| formula | space group | case | functional | result |
|---|---|---|---|---|
| Al3MnZr3Si2 | P-62m, no. 189 | - | r2SCAN meta-GGA | density of states within about 0.2 eV of the Fermi energy 0.416 states/eV per atom; Hill-averaged shear modulus GH 91.46 GPa; Young's modulus (Voigt–Reuss–Hill average) 224.2 GPa; elastic constant C11 232.3 GPa; elastic constant C12 84.98 GPa; elastic constant C13 85.78 GPa |
| C4Br4S3 | P-1, no. 2 | (010) in-plane biaxial strain of +1.5%, no out-of-plane cell relaxation | rVV10 | computed electronic band gap 1.04 eV |